Calculated properties

Q: What does r2SCAN+rVV10 give for 4-atom Cu cluster on α-SiO$_2$(101) (cristobalite) with a surface Cl density of 4.9 nm⁻² (most favorable stacked or standing-up configuration)?
A: The r$_{min}$(Cu-Cu) within the cluster is 2.22 Å, the shortest distance to a surface Cl atom is 2.23 Å, the cluster charge by Bader (QTAIM) partitioning is 0.03 e, the total Hirshfeld spin moment of the cluster is 0.0 Bohr magnetons and the cluster–support adhesion energy, E$_{adh}$ (gas-phase cluster fixed in the adsorbed geometry as reference, positive for binding) is 1.14 eV.

Q: What does r2SCAN+rVV10 give for 4-atom Cu cluster on CH$_3$-covered Si(111) with full coverage of one CH$_3$ on each top-layer Si atom (most favorable stacked or standing-up configuration)?
A: The r$_{min}$(Cu-Cu) within the cluster is 2.24 Å, the shortest distance to a surface H atom is 1.91 Å, the cluster charge by Bader (QTAIM) partitioning is 0.02 e, the total Hirshfeld spin moment of the cluster is 0.0 Bohr magnetons and the cluster–support adhesion energy, E$_{adh}$ (gas-phase cluster fixed in the adsorbed geometry as reference, positive for binding) is 1.02 eV.